Simulation summary

With r2SCAN, we obtain for La2IrSn4 (Amm2, #38) a d_NN(Ir–Sn) of 2.58 Å, a Sn–Sn nearest-neighbor distance of 2.95 Å and a d_NN(La–Sn) of 3.32 Å.
With r2SCAN, we obtain for Mg2Ga (Cmcm, #63) a d_NN(Mg–Ga) of 2.87 Å.
With r2SCAN, we obtain for KLiReF6 (P-31c, #163) a d_NN(Re–F) of 1.96 Å, a d_NN(Li–F) of 2.04 Å and a d_NN(K–F) of 2.64 Å.
With r2SCAN, we obtain for Ca3Ag3SbAs2 (P-62m, #189) a d_NN(Ag–As) of 2.76 Å, a d_NN(Ag–Sb) of 2.88 Å and a d_NN(Ca–As) of 3.08 Å.
Calculations on V2Pd8Cu (Immm) with r2SCAN yield a d_NN(V–Pd) of 2.54 Å and a d_NN(Pd–Cu) of 2.59 Å.
With r2SCAN, we obtain for SrBiO(BO3) (P21/c, #14) a d_NN(B–O) of 1.37 Å, a d_NN(Bi–O) of 2.17 Å and a d_NN(Sr–O) of 2.49 Å.
Calculations on hollandite TiO2 (I4/m) with r2SCAN yield a d_NN(Ti–O) of 1.87 Å.
With r2SCAN, we obtain for La3IrAg2 (Cmmm, #65) a d_NN(La–Ir) of 2.94 Å and a d_NN(La–Ag) of 3.17 Å.
With r2SCAN, we obtain for TiSn(PO4)2 (P21/m, #11) a d_NN(P–O) of 1.48 Å, a d_NN(Ti–O) of 1.86 Å and a d_NN(Sn–O) of 2.12 Å.
With r²SCAN+rVV10, we obtain for Fr5H3I2 (C2/m, #12) a d_NN(Fr–H) of 3.07 Å and a d_NN(Fr–I) of 3.88 Å.
With r²SCAN+rVV10, we obtain for SrIn2Bi2 (P63/mmc, #194) an In–In nearest-neighbor distance of 2.80 Å, a d_NN(In–Bi) of 2.96 Å and a d_NN(Sr–Bi) of 3.41 Å.
With r²SCAN+rVV10, we obtain for Sr4GeAs4 (P-43n, #218) a d_NN(Ge–As) of 2.44 Å, a d_NN(Sr–As) of 3.15 Å and a d_NN(Sr–Ge) of 3.16 Å.